Simulation summary

| crystal | space group | functional | result |
|---|---|---|---|
| Cu3Sn5Sr2 | Ibam | r2SCAN | Fermi-level density of states g(EF) in the presence of SOC 0.35 per eV per atom |
| RhSn2Sr | Cmcm | r2SCAN | Fermi-level density of states g(EF) in the presence of SOC 0.44 per eV per atom |
| Al2Au7Zn2 | Imm2 | r2SCAN | Fermi-level density of states g(EF) in the presence of SOC 0.24 per eV per atom |
| ordered Y3AuSe1.5S0.5 | C2/m | r2SCAN | Fermi-level density of states g(EF) in the presence of SOC 0.47 per eV per atom |
| Hf2TiNi2Pd2P4 | Pm | r2SCAN | Fermi-level density of states g(EF) in the presence of SOC 0.14 per eV per atom |
| FeGaTa4 | P4/mcc | r2SCAN | Fermi-level density of states g(EF) in the presence of SOC 0.65 per eV per atom |
| GaIrMnNb | F-43m | r2SCAN | Fermi-level density of states g(EF) in the presence of SOC 0.55 per eV per atom |
| WRuZn | P4/nmm | r2SCAN | Fermi-level density of states g(EF) in the presence of SOC 0.25 per eV per atom; binding energy per atom relative to free atoms (SOC included) 5.13 eV atom⁻¹ |